Simulation summary

[r²SCAN] Pd-Au-Zn compound Pd4Au2Zn3 (C2/m, no. 12): interband imaginary permittivity ε″ at 3 eV = 8.4, interband imaginary permittivity ε″ at 5 eV = 5.3
[r²SCAN] scandium zirconium ruthenium germanide Sc2ZrRu3Ge3 (Amm2, no. 38): spontaneous magnetization = 0.001 T, spin polarization at E_F = 4 %
[r²SCAN] holmium rhenium oxide Ho3ReO7 (C222_1, no. 20): conduction-band effective mass along a = 1.4 m_0, effective mass of electrons along the crystallographic b axis = 14 m_0
[r²SCAN] Ba3CdTe2O9 (P-3m1, no. 164): mean Bader atomic volume of barium = 23.1 Å^3, mean Bader atomic volume of cadmium = 13.3 Å^3, mean Bader atomic volume of tellurium = 10.8 Å^3, mean Bader atomic volume of oxygen = 13.7 Å^3